Simulation summary

alpha-alumina (space group R3̄c), F incorporated on the O sublattice complexed with Ge incorporated on the Al sublattice, charge 0, atom: F with 3 Al at 1.79 to 2.08 Å, 1 O at 2.26 Å and 1 Ge at 2.33 Å, part of the defect
functional: HSE06 ΔSCF on r2SCAN geometries
remark: such values missed their lab check, which had only other elements
core-level F 1s binding-energy shift (relative to F on O's site at charge +1): -1.30 eV